{"compound": "diamond cubic elemental silicon", "space_group": "Fd-3m", "system": "pair made of H at an interstitial site and a substitutional Au atom, charge -1, C1 but nearly Cs symmetry, local vibrational mode: the only one, mainly a stretch of Au-H", "method": "RPBE at r2SCAN's lattice", "harmonic frequency calculated in the 64-atom host supercell with one k-point [cm⁻¹]": 1790}
{"compound": "low-cristobalite SiO2(101) (single-silanol coverage: 4.9 nm⁻²)", "system": "band of the symmetric Si-O stretch of O bonded to two Si (mixed with the symmetric Si-C stretch of CH3 bonded to Si; rock of CH3 bonded to Si; one mode per cell) at the reacting site after the step O-H* + SiMe2(NMe2)2 → O-SiMe2(NMe2)* + HNMe2, in-plane cell area of 1.6 nm²", "method": "GGA-PBEsol", "remark": "such values missed their lab check in r2SCAN+rVV10; the product may have lower forms; less sure, as it couples to atoms that were held", "wave number (harmonic) [cm⁻¹]": 705}